First-principles data

| Formula | Symmetry | Case | Method | Average volume per atom [Å^3/atom] |
|---|---|---|---|---|
| orthorhombic ordered Sn₀.₅Ge₀.₅O₂ | #65 | uniaxial strain ε = +2.4% along [010] | DFT (PBE) | 11.4 |